Task: estimate the PBE+U result for EuCo6Sn6 (No. 191).
Answer: E_form -0.09 eV atom⁻¹

Task: estimate the PBE+D3(BJ) result for ordered Mg0.25Zn0.75S (No. 6) (Pm configuration, 33% heteroatomic pairs) (remark: doubtful: it includes the strain energy of another functional's geometry).
Answer: E_form -1.03 eV atom⁻¹

Q: What does LAK give for InGaS3 (No. 161) (remark: doubtful: it includes the strain energy of another functional's geometry)?
A: The E_form is -0.74 eV atom⁻¹.

Q: What does PBE give for half-Heusler LuAuSn?
A: The E_form is -0.79 eV atom⁻¹.